Calculated properties

We ran r2SCAN on HSE06 geometries on As on Si's site next to Pt on Si's site in diamond cubic Si (space group Fd-3m) (charge 0, spin 1/2, about Cs symmetry, nucleus: Si with 1 Pt at 2.33 Å and 3 Si at 2.33 to 2.40 Å, 2.33 Å from the atom with the most spin, mean of 2 alike) and found that its Voronoi atomic spin population ρ is 0.152 electrons.